DFT results

Within r2SCAN, an intact Si-N bond near the interface of nitrided SiO2 on Si(001) (1.5 Å into the amorphous SiO2 from interface 1, total charge 0, reaction: Si-N + NH3 → Si-NH2 + H-N) (remark: one path at one site in one model; the bonds that change differ from those named; not checked against measurements) is found to have a forward barrier of 0.73 eV, a reverse barrier of 0.26 eV and a reaction energy (final less initial state) of 0.48 eV.
A Si dangling bond (backed by two Si and one Ge, a model of the Pb1 centre) near the interface of SiO2/Si0.5Ge0.5(001) strained to Si (1.0 Å into the Si0.5Ge0.5 from interface 1, total charge -1, reaction: Si-H + H in a bond of the channel → bare Si + H2) was studied in HISS (remark: one path at one site in one model; the bonds that change differ from those named; the same calculation in HSE06 missed its lab check), where its forward barrier equals 1.45 eV.
a C dangling bond (backed by three C) near the interface of SiO2 on diamond(111) (0.7 Å into the diamond from interface 1, total charge 0, reaction: C• + HF → C-F + H) was studied in HSE06 (remark: one path at one site in one model; not checked against measurements), where its forward barrier equals 3.24 eV, its reverse barrier equals 1.07 eV and its reaction energy (final less initial state) equals 2.17 eV.
Within r2SCAN, a dangling bond of Ge3≡Ge• type near the Ge(001)/Al2O3 interface (0.7 Å into the Ge from interface 1, the upper (001) face of Ge against Al2O3, total charge 0, reaction: among the atoms of Ge-H + HF, a step that breaks Ge-F, Ge-H, Ge-O, Al-O, O-Al and O-H and forms Ge-O, Ge-O, Ge-F, Al-O, Al-O, Al-F and H-H) (remark: one path at one site in one model; a more direct path may be much lower; an end point may not be fully relaxed; may include a change elsewhere in the stack; more than one step, with one saddle converged; the path dips below its start; not checked against measurements) is found to have a forward barrier of 1.28 eV.
Within r²SCAN+rVV10, an As DB (neighbors: 2 Ga, 1 Al) near the Al2O3/GaAs(001) interface (As-terminated GaAs) (1.0 Å into the GaAs from interface 2, the lower As-terminated (001) face of GaAs against Al2O3, total charge 0, reaction: As-H + H′2 → As-H′ + HH′) (remark: one path at one site in one model; not checked against measurements) is found to have a forward barrier of 1.57 eV, a reverse barrier of 1.74 eV and a reaction energy (final less initial state) of -0.17 eV.
Within HISS, a missing oxygen atom near the interface of o-Hf0.5Zr0.5O2(100) on a-Al2O3 (2.3 Å into the amorphous Al2O3 from interface 1, total charge +1, reaction: H in the O vacancy → the vacancy + H on a nearby anion) (remark: one path at one site in one model; not checked against measurements) is found to have a forward barrier of 3.67 eV.
a Ga dangling bond back-bonded to three N atoms near the Al2SiO5/GaN(0001) interface (0.9 Å into the GaN from interface 1, the Ga face, (0001), of GaN against Al2SiO5, total charge 0, reaction: Ga-H → bare Ga + H on a nearby anion) was studied in r2SCAN (remark: one path at one site in one model; not checked against measurements), where its forward barrier equals 2.05 eV.
a Si dangling bond (backed by three C) near the interface of nitrided SiO2 on the polar faces of 4H-SiC (0.7 Å into the 4H-SiC from interface 1, the Si face, (0001), of 4H-SiC against nitrided SiO2, total charge 0, reaction: Si-H + NH3 → Si-NH2 + H2) was studied in RPBE (remark: one path at one site in one model; an end point may not be fully relaxed; not checked against measurements), where its forward barrier equals 0.51 eV, its reverse barrier equals 0.17 eV and its reaction energy (final less initial state) equals 0.34 eV.
a Ge dangling bond back-bonded to three O atoms near the GeO2/Ge(110) interface (2.0 Å into the amorphous GeO2 from interface 2, total charge 0, reaction: Ge• + H2 → Ge-H + H) was studied in LC-ωPBE (remark: one path at one site in one model; not checked against measurements), where its forward barrier equals 1.05 eV, its reverse barrier equals 0.13 eV and its reaction energy (final less initial state) equals 0.93 eV.
Within HISS, V_O near the Si4O5N2/Si(001) interface (0.8 Å into the amorphous Si4O5N2 from interface 1, total charge 0, reaction: among the atoms of Si-Si + HF, a step that breaks F-H and forms Si-F and Si-H) (remark: one path at one site in one model; a more direct path may be much lower; an end point may not be fully relaxed; may include a change elsewhere in the stack; the climb out of an intermediate well exceeds this barrier; more than one step, with one saddle converged; not checked against measurements) is found to have a forward barrier of 0.11 eV.
Within HISS, an O vacancy near the amorphous Al2O3/β-Ga2O3(-201) interface (0.7 Å into the amorphous Al2O3 from interface 2, total charge +2, reaction: H in the O vacancy + H on a nearby anion → the vacancy + H2) (remark: one path at one site in one model; the reactants have a lower arrangement; not checked against measurements) is found to have a forward barrier of 0.65 eV and a reaction energy (final less initial state) of 0.43 eV.
Within RPBE, an intact Hf–O bond near the interface of non-crystalline HfO2 on a monolayer of WSe2 (2.4 Å into the amorphous HfO2 from interface 1, total charge 0, reaction: Hf-O + HF → Hf-F + H-O) (remark: one path at one site in one model; not checked against measurements) is found to have a forward barrier of 1.12 eV, a reverse barrier of 1.16 eV and a reaction energy (final less initial state) of -0.04 eV.
Within HISS, a gallium dangling bond back-bonded to three nitrogen atoms near the interface of SiO2 on polar GaN faces (0.7 Å into the GaN from interface 1, the Ga face, (0001), of GaN against SiO2, total charge 0, reaction: among the atoms of Ga-H + HF, a step that breaks Ga-O and F-H and forms Ga-F and H-H) (remark: one path at one site in one model; a more direct path may be much lower; the H2 is bound to the site; an end point may not be fully relaxed; the top is that of the reactants' approach, before the bond breaks; the climb out of an intermediate well exceeds this barrier; more than one step, with one saddle converged; not checked against measurements) is found to have a forward barrier of 0.30 eV.
an O vacancy near the interface of monoclinic HfO2(001) on amorphous SiO2 (6.0 Å into the amorphous SiO2 from interface 1, total charge 0, reaction: Si-Si + NH3 → Si-NH2 + H-Si) was studied in r2SCAN (remark: one path at one site in one model; not checked against measurements), where its forward barrier equals 1.91 eV, its reverse barrier equals 2.25 eV and its reaction energy (final less initial state) equals -0.34 eV.
intact Al–O bond near the amorphous Al2O3/amorphous Si3N4 interface (1.1 Å into the amorphous Al2O3 from interface 1, total charge 0, reaction: Al-O + H2 → Al-H + H-O) was studied in r²SCAN+rVV10 (remark: one path at one site in one model; not checked against measurements), where its forward barrier equals 1.54 eV, its reverse barrier equals 0.45 eV and its reaction energy (final less initial state) equals 1.09 eV.
Within r2SCAN, a missing O atom near the interface of La-doped HfO2/SiO2 on an Si(001) substrate (0.3 Å into the amorphous SiO2 from interface 3, the second interface of SiO2 with HfO2, total charge 0, reaction: the O vacancy + H2 → 2 H on its cations) (remark: one path at one site in one model; not checked against measurements) is found to have a forward barrier of 0.12 eV, a reverse barrier of 1.26 eV and a reaction energy (final less initial state) of -1.14 eV.
Within r2SCAN, an N vacancy near the interface of pseudomorphic Al0.25Ga0.75N on GaN(0001) (4.2 Å into the GaN from interface 1, the Ga face, (0001), of GaN against Al0.25Ga0.75N, total charge +1, reaction: the N vacancy + H2 → 2 H on its cations) (remark: one path at one site in one model; not checked against measurements) is found to have a forward barrier of 0.12 eV, a reverse barrier of 1.92 eV and a reaction energy (final less initial state) of -1.80 eV.
Within r²SCAN+rVV10, an O vacancy near the interface of amorphous SiO2 on monolayer MoS2 (3.2 Å into the amorphous SiO2 from interface 1, total charge 0, reaction: Si-Si + H2 → Si-H + H-Si) (remark: one path at one site in one model; may include a change elsewhere in the stack; not checked against measurements) is found to have a forward barrier of 2.21 eV, a reverse barrier of 3.00 eV and a reaction energy (final less initial state) of -0.79 eV.
Within r2SCAN, V_O near the interfaces of SiO2 on polar-terminated Al0.25Ga0.75N (5.9 Å into the amorphous SiO2 from interface 1, the metal face, (0001), of Al0.25Ga0.75N against SiO2, total charge 0, reaction: among the atoms of Si-Si + H2, a step that breaks H-H and forms Si-H and Si-H) (remark: one path at one site in one model; a more direct path may be much lower; may include a change elsewhere in the stack; the reactants have a lower arrangement; not checked against measurements) is found to have a forward barrier of 1.54 eV.
a regular Si-N bond near the interface of Si3N4 on the polar faces of Al0.25Ga0.75N (1.1 Å into the amorphous Si3N4 from interface 2, the N face, (000-1), of Al0.25Ga0.75N against Si3N4, total charge 0, reaction: among the atoms of Si-N + a free H atom, a step that forms N-H) was studied in r2SCAN (remark: one path at one site in one model; a more direct path may be much lower; an end point may not be fully relaxed; the start is hardly a minimum; the climb out of an intermediate well exceeds this barrier; more than one step, with one saddle converged; not checked against measurements), where its forward barrier equals 0.02 eV.
a Si dangling bond (backed by one Ge, one O and one Si) near the interface of HfO2/SiO2 on Si0.5Ge0.5(001) strained to Si (0.4 Å into the Si0.5Ge0.5 from interface 4, the lower (001) face of Si0.5Ge0.5 against SiO2, total charge -1, reaction: Si-H + H in a bond of the channel → bare Si + H2) was studied in r2SCAN (remark: one path at one site in one model; the bonds that change differ from those named; the same calculation in HSE06 missed its lab check), where its forward barrier equals 1.40 eV, its reverse barrier equals 0.54 eV and its reaction energy (final less initial state) equals 0.86 eV.
Within r²SCAN+rVV10, a regular Hf–O bond near the HfO2/Si(001) interface (1.7 Å into the amorphous HfO2 from interface 1, the upper (001) face of Si against HfO2, total charge 0, reaction: among the atoms of Hf-O + H2O, a step that breaks Si-O, Hf-O and O-H and forms Si-O, Si-O and O-H) (remark: one path at one site in one model; a more direct path may be much lower; more than one step, with one saddle converged; not checked against measurements) is found to have a forward barrier of 1.51 eV and a reverse barrier of 0.09 eV.
Within r2SCAN, a Si dangling bond (two O neighbors and one Si neighbor) near the interface between SiO2 and Si0.75Ge0.25(110) pseudomorphically strained to Si (1.4 Å into the amorphous SiO2 from interface 1, total charge 0, reaction: Si• + H2S → Si-SH + H) (remark: one path at one site in one model; the bonds that change differ from those named; the released atom ends up bonded, not free; may include a change elsewhere in the stack; not checked against measurements) is found to have a forward barrier of 0.20 eV, a reverse barrier of 1.54 eV and a reaction energy (final less initial state) of -1.33 eV.
Within HSE06, a V_O defect in the vicinity of the interface between a-Al2O3 and the (11-20) surface of ZnO (2.3 Å into the ZnO from interface 1, total charge 0, reaction: the O vacancy + H2 → 2 H on its cations) (remark: one path at one site in one model; more than one step, with one saddle converged; not checked against measurements) is found to have a forward barrier of 0.27 eV and a reverse barrier of 1.46 eV.
Within HISS, O-vacancy defect near the interface of an amorphous La2O3 film on amorphous HfO2 (2.3 Å into the amorphous HfO2 from interface 1, total charge +1, reaction: H in the O vacancy → the vacancy + H on a nearby anion) (remark: one path at one site in one model; not checked against measurements) is found to have a forward barrier of 3.62 eV, a reverse barrier of 0.13 eV and a reaction energy (final less initial state) of 3.48 eV.
a dangling O bond (O bonded to only one Al) near the amorphous Al2O3/single-layer WSe2 interface (1.1 Å into the amorphous Al2O3 from interface 2, total charge 0, reaction: O-H → bare O + H on a nearby anion) was studied in RPBE (remark: one path at one site in one model; not checked against measurements), where its forward barrier equals 0.81 eV, its reverse barrier equals 0.11 eV and its reaction energy (final less initial state) equals 0.70 eV.
a non-defective Si–O bond near the interface of HfO2/SiO2 on strained Si0.75Ge0.25(001) (lattice-matched to Si) (1.7 Å into the amorphous SiO2 from interface 1, the upper (001) face of Si0.75Ge0.25 against SiO2, total charge 0, reaction: among the atoms of Si-O + H2, a step that breaks Hf-H and H-H and forms O-H and Si-H) was studied in r²SCAN+rVV10 (remark: one path at one site in one model; a more direct path may be much lower; not checked against measurements), where its forward barrier equals 2.97 eV and its reverse barrier equals 0.96 eV.
Within r²SCAN+rVV10, a Ge•(Si₂Ge) dangling bond near the relaxed Si0.25Ge0.75(001)/SiO2 boundary (0.9 Å into the Si0.25Ge0.75 from interface 1, total charge 0, reaction: Ge-H + H′2 → Ge-H′ + HH′) (remark: one path at one site in one model; the same calculation in HSE06 missed its lab check) is found to have a forward barrier of 2.98 eV.
Within r2SCAN, a Ga dangling bond with two As and one O back-bond near the Al2O3/cation-terminated In0.5Ga0.5As(001) interface (0.5 Å into the In0.5Ga0.5As from interface 1, the upper cation-terminated (001) face of In0.5Ga0.5As against Al2O3, total charge 0, reaction: Ga-H → bare Ga + H on a nearby anion) (remark: one path at one site in one model; not checked against measurements) is found to have a forward barrier of 1.22 eV, a reverse barrier of 0.25 eV and a reaction energy (final less initial state) of 0.98 eV.
an In DB (neighbors: 2 As, 1 O) near the Al2O3/InAs(001) interface (In-terminated InAs) (0.7 Å into the InAs from interface 2, the lower cation-terminated (001) face of InAs against Al2O3, total charge +1, reaction: In-H + H on an anion → bare In + H2) was studied in HSE06 (remark: one path at one site in one model; not checked against measurements), where its forward barrier equals 0.74 eV, its reverse barrier equals 0.09 eV and its reaction energy (final less initial state) equals 0.65 eV.
Within RPBE, an In DB (neighbors: 2 P, 1 O) near the HfO2/InP(001) interface (In-terminated InP) (0.9 Å into the InP from interface 2, the lower cation-terminated (001) face of InP against HfO2, total charge 0, reaction: In-H → bare In + H in a nearby bond) (remark: one path at one site in one model; the bonds that change differ from those named; not checked against measurements) is found to have a forward barrier of 1.55 eV.